Q: What does PBEsol give for Ta at the Hf position in YAgHfS4 (#74) (12.5% Ta) (remark: doubtful)?
A: The net spin magnetic moment per cell is 0.116 μB and the maximum local spin moment is 0.041 μB.

Task: estimate the SCAN+rVV10 result for Mn at the Ni position in WNiAl2 (#225) (25% Mn) (remark: doubtful).
Answer: net spin magnetic moment per cell 3.938 μB

Task: estimate the LDA result for a neutral missing O atom (site 3 of 5) in Ni2VPO7 (#8) (33-atom cell).
Answer: net spin magnetic moment per cell 12 μB and maximum local spin moment 1.549 μB

Q: What does PBEsol give for Re at the Mg position in akimotoite (magnesium metasilicate) (1 in 14)?
A: The net spin magnetic moment per cell is 1 μB.

Task: estimate the LDA result for As at the O position (site 3 of 3) in InMoO4F (#12) (1 in 16).
Answer: net spin magnetic moment per cell 1 μB and maximum local spin moment 0.644 μB

Task: estimate the PBEsol result for K at the Sr position in Sr3MoO6 (#148) (1 in 12).
Answer: net spin magnetic moment per cell 1 μB and maximum local spin moment 0.430 μB

Q: What does v2-sregTM give for Ti at the vanadium position in scheelite-type yttrium vanadate (#88) (1 in 4)?
A: The net spin magnetic moment per cell is 1 μB and the maximum local spin moment is 0.159 μB.

Q: What does r2SCAN give for a neutral F interstitial defect in double perovskite Ca2OsInO6 (40-atom cell) (remark: not the ground state)?
A: The net spin magnetic moment per cell is 11 μB and the maximum local spin moment is 1.561 μB.

Q: What does PBEsol give for Mn at the Cd position (site 2 of 6) in Cd8S7Se (#25) (1 in 16)?
A: The net spin magnetic moment per cell is 5 μB and the maximum local spin moment is 4.138 μB.

Q: What does PBEsol give for Fe at the Sn position in tin(IV) sulfide (SnS2) (#227) (25% Fe)?
A: The net spin magnetic moment per cell is 2 μB and the maximum local spin moment is 1.653 μB.

Q: What does WC give for a neutral Sb interstitial in EuCuSb (P63/mmc) (24-atom cell)?
A: The net spin magnetic moment per cell is 55.02 μB and the maximum local spin moment is 6.654 μB.

Task: estimate the r2SCAN+D3(BJ) result for Zr at the vanadium position in α-vanadia (1 in 8).
Answer: net spin magnetic moment per cell 1 μB and maximum local spin moment 0.818 μB

Task: estimate the r2SCAN result for N at the Se position in AgIn5S4Se4 (#111) (1 in 8).
Answer: net spin magnetic moment per cell 1 μB and maximum local spin moment 0.711 μB

Task: estimate the r2SCAN result for a neutral missing Ba atom (next to 4 H) in Ba8Sb4OH2 (#139) (30-atom cell) (remark: doubtful: the moment doesn't fit the electron count, so bands are partly filled on this k-mesh).
Answer: net spin magnetic moment per cell 1.108 μB and maximum local spin moment 0.174 μB

Q: What does HSE06 give for a neutral C interstitial defect in Fe3GaSi2 (#191) (36-atom cell) (remark: doubtful)?
A: The net spin magnetic moment per cell is 37.89 μB.

Q: What does r2SCAN give for a neutral missing Ti atom (site 1 of 2) in Ti3SiO8 (#10) (48-atom cell)?
A: The net spin magnetic moment per cell is 3.922 μB and the maximum local spin moment is 0.734 μB.

Task: estimate the PBEsol+U result for Cu at the Ti position in macedonite (lead titanium oxide) (1 in 8) (remark: doubtful: the moment doesn't fit the electron count, so bands are partly filled on this k-mesh).
Answer: net spin magnetic moment per cell 2.852 μB and maximum local spin moment 0.888 μB

Q: What does HSE06 give for a neutral missing Pu atom in plutonium(III) chloride (PuCl3) (#176) (24-atom cell)?
A: The net spin magnetic moment per cell is 22 μB and the maximum local spin moment is 4.686 μB.

Q: What does PBEsol give for S at the Cl position in Rb2AgCoCl6 (#225) (1 in 24)?
A: The net spin magnetic moment per cell is 3 μB and the maximum local spin moment is 1.848 μB.

Task: estimate the MS0 result for K8BC7 (#3) (far pair).
Answer: net spin magnetic moment per cell 2 μB and maximum local spin moment 0.308 μB

Task: estimate the r2SCAN+rVV10 result for Co substituting for Ti in geikielite (MgTiO3) (R-3) (1 in 8).
Answer: net spin magnetic moment per cell 5 μB and maximum local spin moment 3.188 μB

Task: estimate the LDA+U result for Te at the Br position (next to 2 Mg and 1 Ni) in Mg2NiBr6 (#12) (1 in 18).
Answer: net spin magnetic moment per cell 4.999 μB and maximum local spin moment 1.606 μB

Task: estimate the r2SCAN result for neutral antisite Na on the Hg sublattice in NaBaHgBi (#216) (32-atom cell) (remark: doubtful).
Answer: net spin magnetic moment per cell 0.929 μB and maximum local spin moment 0.146 μB

Q: What does r2SCAN give for Fe at the Ga position (next to 3 As and 1 P) in Ga3Al2P2As3 (#5) (1 in 9)?
A: The net spin magnetic moment per cell is 5 μB and the maximum local spin moment is 3.582 μB.